First-principles data

crystal & system & theory & remark & result \\
\hline
monoclinic HfO$_{2}$($\bar{1}$11) hydroxylated to 2.3 bridged and 2.3 terminal OH groups/nm² & Zr atom (in Cl3Zr; bonded to 3 Cl, and to 3 O of the surface) of the adsorbed product of the step O-H* + ZrCl4 → O-ZrCl3* + HCl, θ = 0.76 nm⁻² & HSE06 ΔSCF on r2SCAN+rVV10 geometries & its lab check passed, but had no case like this; its calibration, in a metal, may not carry over; the product may have lower forms; less sure for a transition metal in a compound & zirconium 3d5/2 ionisation energy referred to the adsorbate-free surface's vacuum level after calibration against a single measured line 187.27 eV \\
bare Ir(111) & W atom (bonded to 6 C) of intact adsorbed W(CO)6, coverage 0.98 per nm² & RPBE ΔSCF on r2SCAN+rVV10 geometries & its lab check passed, but had no case like this; its calibration, in a metal, may not carry over; at best metastable, as a reacted form is lower; less sure for a transition metal in a compound & W 4f7/2 core-level binding energy relative to E$_{F}$ (calibrated against one experimental peak) 31.37 eV \\
amorphous SiO2 with 4.1 OH per nm² & F atom (in C2F3O2; bonded to C; one of 3 alike) of the adsorbed product of the step OH* + CF3COOH → O2CCF3* + H2O, coverage 0.69 per nm² & r2SCAN ΔSCF on r2SCAN+rVV10 geometries & not checked against measurements; one small patch, and a learned potential made the glass; the surface is metastable, as it has a lower form; the product may have lower forms & F 1s binding energy shift relative to F bonded to C in gas-phase CF$_{3}$COOH -0.55 eV; initial-state F 1s chemical shift referenced to C-bonded F in the free CF$_{3}$COOH molecule 0.07 eV; F 1s final-state shift (screening part only) vs. C-bonded F in CF$_{3}$COOH(g) -0.62 eV \\
a-InGaZnO$_{4}$ (cooling rate 270 K/ps) & Zn atom (neighbours O at 1.94, 2.07 and 2.08 Å; nearest metal In at 2.82 Å; 1.66 Å from the defect) with the most spin in its sphere at an O vacancy holding one H (charge 0; as H on metal; the missing O was bonded to 1 In, 1 Ga and 1 Zn; nearest metals Zn at 1.7 Å, In at 2.1 Å, Ga at 2.5 Å, Zn at 3.2 Å and Zn at 3.5 Å) & HSE06 on r2SCAN geometries & a learned potential made the glass; this form is never the stable one in HSE06 & integrated s spin density within the atom's PAW sphere 0.092 electrons; p component of the local spin magnetization in the PAW sphere 0.061 electrons; local d spin magnetization in the PAW sphere 0.002 electrons \\
gaseous ZrMeCl2⁺ & cation of: dichloro(methyl)zirconium & ωB97M-V//ωB97X-D3(BJ) & - & lowest-energy spin multiplicity 1 \\
W(110) (clean surface) & (cyclopentadienyl)trimethoxohafnium adsorbed, 1.13 nm² slab cell, gas phase at 10 Pa & transition-state theory on rev-vdW-DF2//r2SCAN+rVV10 & this method missed its lab check on desorption & log10(equilibrium coverage) of the molecularly adsorbed species at 250 °C, as a fraction of sites and with reactions neglected 0.0 \\
aqueous equilibrium [Ni(H2O)6]²⁺ + C2H4O7P2⁴⁻ ⇌ [Ni(C2H4O7P2)(H2O)4]²⁻ + 2 H2O & ligand, in any protonation state: 1-hydroxyethane-1,1-diphosphonate & ωB97M-V/C-PCM//B3LYP-D4 with no outer waters & the same calculation in ωB97M-V/SMD missed its lab check & log stability constant (log₁₀ K) at 25 °C 45.1 \\
B in place of one Rh atom 4.3 Å below the Rh(111) surface & B relaxes off the site & rev-vdW-DF2 & this method missed its lab check on pure metals & substitution energy of B for Rh (B referenced to gas-phase BH$_{3}$ minus 3/2 H$_{2}$, Rh to solid Rh) 0.24 eV \\